[PET-MAD-S 1.6 (machine-learned potential)] hexagonal Sr2TlAsI2 (space group P-6m2, no. 187), +0.75% biaxial strain in the (0001) plane: E_strain = 0.610 meV/atom, direction-averaged in-plane stress σip (positive for tension) = 0.338 GPa
[PBE] K4ZnP2 (space group R-3m), +1% biaxial strain in the (0001) plane: E_strain = 0.374 meV/atom, direction-averaged in-plane stress σip (positive for tension) = 0.376 GPa
[PET-MAD-S 1.6 (machine-learned potential)] beta-Ga2Se3, -2.25% biaxial strain in the (001) plane: E_strain = 6.988 meV/atom, direction-averaged in-plane stress σip (positive for tension) = -2.124 GPa
[GFN1-xTB (tight binding)] hexagonal SiC (space group P-6m2, no. 187), +2.4% biaxial strain in the (0001) plane: E_strain = 32.41 meV/atom, direction-averaged in-plane stress σip (positive for tension) = 12.88 GPa
[MACE-MPA-0 (machine-learned potential)] GeSiO4 (space group Cmmm), +3% uniaxial strain along [100]: E_strain = 10.40 meV/atom, stress along the uniaxial loading direction (positive for tension) = 12.16 GPa
[PBE] GeSi5N8 (space group R-3m), +0.8% biaxial strain in the (0001) plane: E_strain = 2.403 meV/atom, direction-averaged in-plane stress σip (positive for tension) = 5.687 GPa
[SevenNet-0 (machine-learned potential)] monoclinic BaBiO3 (space group C2/m), +6.75% shear strain between [010] and [001]: E_strain = 11.72 meV/atom, shearing stress (τ) = 3.234 GPa
[PET-OMat-S (machine-learned potential)] rhombohedral KBe2BO3F2 (space group R32, no. 155), +1.6% uniaxial strain along [11-20], other dimensions held: E_strain = 1.980 meV/atom, stress along the uniaxial loading direction (positive for tension) = 3.189 GPa
[PET-MAD-S 1.6 (machine-learned potential)] GeTe, nanosheet, +3% biaxial strain in its plane (remark: doubtful: it relaxed to a cell whose proportions differ from the given one's by over 8%): E_strain = 10.67 meV/atom, average in-plane stress (tensile positive) = 1.089 N/m
[PET-OMat-S (machine-learned potential)] monoclinic GeSi2N4 (space group Pm, no. 6), -2.4% biaxial strain in the (001) plane: E_strain = 16.63 meV/atom, direction-averaged in-plane stress σip (positive for tension) = -10.04 GPa
[SevenNet-l3i5 (machine-learned potential)] trigonal ordered CuS0.5Se0.5 (space group P3m1, no. 156), -2% biaxial strain in the (100) plane: E_strain = 3.455 meV/atom, direction-averaged in-plane stress σip (positive for tension) = -1.569 GPa
[r²SCAN+D3(BJ)] Ga3AlN4 (space group P-43m), -2% biaxial strain in the (001) plane: E_strain = 8.673 meV/atom, direction-averaged in-plane stress σip (positive for tension) = -6.064 GPa